Computed values

- α-cristobalite SiO2(101) slab terminated by 2.4 Me3SiO and 2.4 OH groups per nm² of surface, O atom (in a molecule with no bond to the surface; bonded to H and O; donating an H bond to O; one of 2 alike) of intact adsorbed H2O2, coverage 0.61 per nm²: PBEsol ΔSCF on r2SCAN+rVV10 geometries (remark: its lab check passed, but had no case like this; one of several forms of this termination; at best metastable, as a reacted form is lower; less sure, as electrons probably drifted into a level that the hole pulls down) O 1s BE (vs. E_vac of the adsorbate-free surface, one-point calibration to experiment) 538.41 eV, O 1s binding energy shift relative to the substrate peak 1.19 eV
- hydroxylated α-Al2O3(0001) (15.3 bridging OH/nm²), surface O atom (bonded to H and 2 Al, and to Ta of the adsorbate; donating 2 H bonds to O; 0.2 Å above the adsorbate-free surface's top heavy atom) beside intact adsorbed Ta(NtBu)(NMe2)3, coverage 0.73 per nm²: r2SCAN ΔSCF on r2SCAN+rVV10 geometries (remark: its lab check passed, but had no case like this) O 1s BE (vs. E_vac of the adsorbate-free surface, one-point calibration to experiment) 535.54 eV, O 1s binding energy shift relative to the substrate peak 1.30 eV, initial-state term of ΔE_B(O 1s) relative to the substrate line 1.14 eV, final-state term of ΔE_B(O 1s) relative to the substrate peak 0.16 eV
- TaN(001)/amorphous Al2O3/TaN(001) with an excess of 4.8 O atoms nm⁻², O atom (bonded to 3 Al at 1.80 to 1.82 Å; 5.2 Å from the defect's centre; 3.8 Å into the amorphous Al2O3 from the electrode's outer plane) at an O vacancy (2.0 Å into the amorphous Al2O3 from the electrode's outer plane) in a stack: LAK ΔSCF on r2SCAN geometries (remark: atoms' shifts narrowly missed their lab check; one small model of the interface; the stack has a lower, rebuilt form; includes a wider rearrangement of the stack; the oxide's binding energies are probably too high) O 1s XPS peak position in binding energy (E_F = 0, calibrated to one measured peak) 532.54 eV
- amorphous Ta2O5 with 4.7 OH groups/nm², surface O atom (bonded to Ta, and to Ta of the adsorbate; 1.0 Å below the adsorbate-free surface's top heavy atom) beside the adsorbed product of the step O-H* + TaCl5 → O-TaCl4* + HCl, coverage 0.79 per nm²: PBEsol ΔSCF on r2SCAN+rVV10 geometries (remark: its lab check passed, but had no case like this; one small patch, and a learned potential made the glass; the surface is metastable, as it has a lower form; the product may have lower forms) O 1s BE (vs. E_vac of the adsorbate-free surface, one-point calibration to experiment) 535.99 eV, O 1s binding energy shift relative to the substrate peak 0.65 eV
- ZnO(10-10) (wurtzite), fluorinated, 11.9 F per square nanometre, surface O atom (bonded to O and 2 Zn; 2.2 Å below the adsorbate-free surface's top heavy atom; one of 2 alike) beside reacted F2 (split into 2 × F (on Zn)), coverage 0.75 per nm²: PBEsol ΔSCF on r2SCAN+rVV10 geometries (remark: its lab check passed, but had no case like this; the surface is metastable, as it has a lower form; other products may be lower; less sure, as electrons probably drifted into a level that the hole pulls down) O 1s BE (vs. E_vac of the adsorbate-free surface, one-point calibration to experiment) 538.56 eV, O 1s binding energy shift relative to the substrate peak 1.37 eV
- bare (111)-oriented palladium surface, O atom (bonded to H and C, and to Pd of the surface) of intact adsorbed MeOH, coverage 0.95 per nm²: PBEsol ΔSCF on r2SCAN+rVV10 geometries BE(O 1s) relative to the Fermi edge with single-line experimental calibration 532.55 eV
- (-111)-oriented monoclinic HfO2 with a hydroxylated surface holding 2.3 terminal OH, 2.3 bridged OH and 2.3 H2O per square nanometre, surface O atom (bonded to 3 Hf, and to Ru of the adsorbate; 1.4 Å below the adsorbate-free surface's top heavy atom) beside intact adsorbed RuO4, coverage 0.76 per nm²: HSE06 ΔSCF on r2SCAN+rVV10 geometries (remark: its lab check passed, but had no case like this; a bond of the surface opens) O 1s BE (vs. E_vac of the adsorbate-free surface, one-point calibration to experiment) 535.14 eV, O 1s binding energy shift relative to the substrate peak 0.41 eV
- monoclinic ZrO2(010) between TiN(001) electrodes with 5.5 more O per nm², O atom (bonded to 1 Mg at 1.99 Å and 2 Zr at 2.00 to 2.05 Å; bonded to the added Mg; 4.2 Å into the monoclinic ZrO2(010) from the electrode's outer plane) at Mg on Zr's site (3.2 Å into the monoclinic ZrO2(010) from the electrode's outer plane) in a stack: r2SCAN ΔSCF (remark: atoms' shifts narrowly missed their lab check; one small model of the interface; includes a wider rearrangement of the stack; the oxide's binding energies are probably too high) O 1s XPS peak position in binding energy (E_F = 0, calibrated to one measured peak) 529.86 eV
- bare monoclinic ZrO2(-111), O atom (bonded to O, and to O of the surface) of intact adsorbed O3, coverage 0.75 per nm²: HSE06 ΔSCF on r2SCAN+rVV10 geometries (remark: its lab check passed, but had no case like this; less sure, as electrons probably drifted into a level that the hole pulls down) O 1s BE (vs. E_vac of the adsorbate-free surface, one-point calibration to experiment) 540.17 eV, O 1s binding energy shift relative to the substrate peak 4.99 eV
- amorphous InGaZnO4 with 6.9 OH per nm², surface O atom (bonded to Ga, and to Si of the adsorbate; 0.4 Å below the adsorbate-free surface's top heavy atom; one of 2 alike) beside the adsorbed product of the step O-H* + O-SiCl3* → (O)2SiCl2* + HCl (earlier: SiCl4 binds at O-H and loses Cl as HCl), coverage 0.86 per nm²: HSE06 ΔSCF on r2SCAN+rVV10 geometries (remark: its lab check passed, but had no case like this; one small patch, and a learned potential made the glass; the surface is metastable, as it has a lower form; the product may have lower forms) O 1s BE (vs. E_vac of the adsorbate-free surface, one-point calibration to experiment) 536.07 eV, O 1s binding energy shift relative to the substrate peak 1.53 eV
- bare bixbyite In2O3(111), surface O atom (bonded to H and 3 In; 0.1 Å above the adsorbate-free surface's top heavy atom) beside reacted HCl (split into Cl (on In) and H (on O)), coverage 0.56 per nm²: HSE06 ΔSCF on r2SCAN+rVV10 geometries (remark: its lab check passed, but had no case like this; other products may be lower) O 1s BE (vs. E_vac of the adsorbate-free surface, one-point calibration to experiment) 537.01 eV, O 1s binding energy shift relative to the substrate peak 2.11 eV
- dimerized Ge(100) (2×1) fully covered by OH/H pairs, one per dimer, with the OH groups in line along one side of the row, O atom (in CHO; bonded to C, and to Ge of the surface) of reacted CO (turned into CHO2 (with OH from the slab, on Ge)), coverage 0.78 per nm²: HSE06 ΔSCF on r2SCAN+rVV10 geometries (remark: other products may be lower) O 1s BE (vs. E_vac of the adsorbate-free surface, one-point calibration to experiment) 537.12 eV
- bare (111)-oriented copper surface, O atom (in CO; bonded to C; one of 2 alike) of the adsorbed product of the step W(CO)5* → W(CO)4* + CO* (earlier: W(CO)6 dissociates at its bond to CO), coverage 1.14 per nm²: PBEsol ΔSCF on r2SCAN+rVV10 geometries (remark: its lab check passed, but had no case like this; the product may have lower forms) BE(O 1s) relative to the Fermi edge with single-line experimental calibration 531.43 eV
- bare (110)-oriented tantalum surface, O atom (bonded to 3 Ta of the surface) of reacted N2O (split into N2 (on Ta) and O (on Ta)), coverage 0.81 per nm²: r2SCAN ΔSCF on r2SCAN+rVV10 geometries (remark: other products may be lower) BE(O 1s) relative to the Fermi edge with single-line experimental calibration 530.67 eV
- clean InP(110), O atom (bonded to Ru, and to In of the surface; one of 2 alike) of intact adsorbed RuO4, coverage 0.68 per nm²: r2SCAN ΔSCF on r2SCAN+rVV10 geometries (remark: its lab check passed, but had no case like this; partly dissociated, with a bond stretched by over 18%; at best metastable, as a reacted form is lower; less sure, as electrons probably drifted into a level that the hole pulls down) O 1s BE (vs. E_vac of the adsorbate-free surface, one-point calibration to experiment) 534.90 eV
- bare TiO2 rutile (110) surface, surface O atom (bonded to Ti, and to Mo of the adsorbate; 0.7 Å above the adsorbate-free surface's top heavy atom) beside reacted MoF6 (split into F4MoO (with O from the slab, on O and Ti) and 2 × F (on Ti)), coverage 0.87 per nm²: PBEsol ΔSCF on r2SCAN+rVV10 geometries (remark: its lab check passed, but had no case like this; other products may be lower) O 1s BE (vs. E_vac of the adsorbate-free surface, one-point calibration to experiment) 536.18 eV, O 1s binding energy shift relative to the substrate peak 0.06 eV
- bare (110)-oriented tungsten surface, O atom (in C4O4W; bonded to C, and to 2 W of the surface) of the adsorbed product of the step W(CO)5* → W(CO)4* + CO* (earlier: W(CO)6 dissociates at its bond to CO), coverage 0.88 per nm²: r2SCAN ΔSCF on r2SCAN+rVV10 geometries (remark: its lab check passed, but had no case like this; the product may have lower forms) BE(O 1s) relative to the Fermi edge with single-line experimental calibration 531.12 eV
- (3OH + H2O)/AlN(0001) with one adsorbate on each top-layer Al, surface O atom (bonded to H and Al; accepting an H bond from N, donating an H bond to O; level with the adsorbate-free surface's top heavy atom) beside reacted NH3 (turned into NH4 (with H from the slab, with no bond to the surface)), coverage 1.00 per nm²: PBEsol ΔSCF on r2SCAN+rVV10 geometries (remark: its lab check passed, but had no case like this; the slab has an unscreened polarization field; the surface is metastable, as it has a lower form; the slab's own field lowers the top's lines by roughly 0.55 eV against the substrate's; other products may be lower) O 1s BE (vs. E_vac of the adsorbate-free surface, one-point calibration to experiment) 536.00 eV
- bare Mo(110), O atom (bonded to S, and to 2 Mo of the surface; one of 2 alike) of intact adsorbed SO2, coverage 0.89 per nm²: r2SCAN ΔSCF on r2SCAN+rVV10 geometries (remark: at best metastable, as a reacted form is lower) BE(O 1s) relative to the Fermi edge with single-line experimental calibration 530.99 eV
- bare Ir(111), O atom (bonded to C; O-C 1.18 Å; one of 4 alike) of intact adsorbed dicobalt hexacarbonyl tert-butylacetylene, coverage 0.63 per nm²: r2SCAN ΔSCF on r2SCAN+rVV10 geometries (remark: its lab check passed, but had no case like this; partly dissociated, with a bond stretched by over 18%; at best metastable, as a reacted form is lower) BE(O 1s) relative to the Fermi edge with single-line experimental calibration 530.94 eV
- clean GaN(10-10), O atom (bonded to C) of intact adsorbed CoCp(CO)2, coverage 1.01 per nm²: PBEsol ΔSCF on r2SCAN+rVV10 geometries (remark: its lab check passed, but had no case like this) O 1s BE (vs. E_vac of the adsorbate-free surface, one-point calibration to experiment) 538.29 eV
- bare h-La2O3(0001), surface O atom (bonded to 3 La, and to Si of the adsorbate; 0.6 Å above the adsorbate-free surface's top heavy atom) beside intact adsorbed SiMe2(NMe2)2, coverage 0.83 per nm²: r2SCAN ΔSCF on r2SCAN+rVV10 geometries (remark: its lab check passed, but had no case like this; a little less sure, as it converged slowly) O 1s BE (vs. E_vac of the adsorbate-free surface, one-point calibration to experiment) 534.46 eV
- orthorhombic Hf0.5Zr0.5O2 MIM structure (W(001) electrodes, O excess of 6.0 atoms/nm²), O atom (bonded to 3 W at 2.08 to 2.29 Å and 1 Zr at 2.22 Å; 1.4 Å from the defect's centre; 0.3 Å outside the electrode's outer plane that the polarization points towards) at a W vacancy (in the electrode's outer plane that the polarization points towards) in a stack: LAK ΔSCF on r2SCAN geometries (remark: atoms' shifts narrowly missed their lab check; one small model of the interface; the stack has a lower, rebuilt form; includes a wider rearrangement of the stack; atoms move off their sites; the oxide's binding energies are probably too high) O 1s XPS peak position in binding energy (E_F = 0, calibrated to one measured peak) 530.25 eV
- bare Cu2O(111), surface O atom (bonded to 2 Cu, and to Si of the adsorbate; 0.3 Å above the adsorbate-free surface's top heavy atom) beside reacted SiH4 (split into SiH3 (on Cu and O) and H (on Cu)), coverage 0.81 per nm²: PBEsol ΔSCF on r2SCAN+rVV10 geometries (remark: its lab check passed, but had no case like this; another termination may be more stable; the surface is metastable, as it has a lower form; includes a rearrangement of the slab; other products may be lower) O 1s BE (vs. E_vac of the adsorbate-free surface, one-point calibration to experiment) 536.35 eV, O 1s binding energy shift relative to the substrate peak 0.34 eV